| crystal | space group | functional | remark | result |
|---|---|---|---|---|
| R-3m KErS2 (0001) covered by Pnma PdSi (101) | - | r²SCAN+rVV10 | - | shortest distance across 3.47 Å; interface dipole 2.82 eV |
| 1L-PtTeSe/1L-MoTeS | - | r²SCAN+rVV10 with HSE06 band edges | this method failed a lab check: barrier for holes | hole barrier from the lower sheet into the upper -0.535 eV |
| P6_3/mmc Ru (10-10) covered by I4/mmm SrGa4 (103) | - | r²SCAN+rVV10 | - | work of separation 3.11 J/m²; shortest distance across 2.49 Å; contact potential -0.866 eV |
| R3m KNO3(11-20) on R-3c Al2O3(0001) | - | r²SCAN+rVV10 | - | work of separation 1.08 J/m²; shortest distance across 1.87 Å; interface dipole -0.701 eV |
| P2_13 PtAl (110) covered by Pnnm NiSb2 (110) | - | r²SCAN+rVV10 | - | work of separation 2.56 J/m²; shortest distance across 2.41 Å; contact potential -0.118 eV |
| P63/mmc Zr(10-10) on I4/mcm CsN3(101) | - | r²SCAN+rVV10 with HSE06 band edges | this method failed a lab check: a barrier's change between two metals on one substrate | electron barrier 0.950 eV; hole barrier 4.45 eV |
| F-43m BN (110) covered by P2_1/c As2Se3 (010) | - | r²SCAN+rVV10 | - | work of separation 0.352 J/m²; shortest distance across 2.91 Å; interface dipole -0.256 eV |
| P6_3/mmc MoTe2 (0001) covered by 6H SiC (0001)B | - | r²SCAN+rVV10 | - | work of separation 0.704 J/m²; shortest distance across 2.64 Å; interface dipole 0.618 eV |
| R3m BaTiO3 (11-20) covered by Pm-3m Ti3AlN (110) | - | r²SCAN+rVV10 | - | shortest distance across 1.91 Å; interface dipole -0.105 eV |
| Aurivillius-phase CaBi2Ta2O9 | Cmc2_1 | r²SCAN | - | density 8.54 g/cm³; energy above competing phases -25 meV/atom; cohesive energy 6.02 eV/atom |
| C2/c SrSiO3 (11-1) covered by P-3m1 PtTe2 (0001) | - | r²SCAN+rVV10 with HSE06 band edges | this method failed a lab check: a barrier's change between two metals on one substrate | electron barrier 2.79 eV; hole barrier 3.67 eV |
| P63/mmc Li3P(0001) on C2/c YNbO4(010) | - | r²SCAN+rVV10 | - | work of separation 0.578 J/m²; shortest distance across 1.91 Å; interface dipole -0.669 eV |
| In0.0625Al0.75Ga0.1875Sb/InAs on In0.1875Ga0.8125Sb(001) | - | HSE06 + SOC | - | electron barrier from the first layer into the second -1.46 eV; hole barrier from the first layer into the second 0.189 eV; calculated first layer's gap 1.41 eV; calculated second layer's gap 0.139 eV |
| Bi (0001) in contact with HfO2 (001) (tetragonal zirconia type) | - | r²SCAN+rVV10 | - | spacing 2.56 Å |
| 1L-MoSSe/1L-HfSeS | - | r²SCAN+rVV10 | - | binding energy 15.5 meV/Å²; spacing 3.47 Å; interface dipole -0.0354 eV |
| P-3m1 Ge2Sb2Te5 (0001) covered by Fm-3m TiN (100) | - | r²SCAN+rVV10 | this method failed a lab check: work of separation | work of separation 0.605 J/m² |
| FeB-type TiSi | Pnma | r²SCAN | - | volume 14.7 Å³ per atom |
| R-3m B6P (10-11) covered by F-43m SiC (110) | - | r²SCAN+rVV10 | - | shortest distance across 1.67 Å; interface dipole -0.810 eV |
| C2/c Nb2O5 (100) deposited on Pcca BiGaO3 (010) | - | r²SCAN+rVV10 with HSE06 band edges | - | valence offset (film less substrate) -3.28 eV; conduction offset (film less substrate) -2.11 eV |
| Ta/ZnS (110) | - | r²SCAN | - | interface energy 0.0742 J/m² |
| 1L-SnSe2/1L-SnSb2Te4 | - | HSE06 with r²SCAN's spin-orbit shift | unreliable, as it has next to no gap | calculated lower sheet's gap 0.585 eV; calculated upper sheet's gap 1.45 eV |
| I4mm Pb2ZrTiO6 (110) [perovskite (100)] deposited on P-4m2 InGaP2 (100) [zincblende (110)], coincidence cell 3 | - | r²SCAN+rVV10 with HSE06 band edges | - | valence offset (film less substrate) -1.94 eV |
| P2_13 ZrOS (110) covered by Fm-3m RbCl (110) | - | r²SCAN+rVV10 | - | work of separation 0.561 J/m²; shortest distance across 2.55 Å; interface dipole -1.76 eV |
| Ga/GaSb (110) | - | r²SCAN | - | interface energy 0.570 J/m² |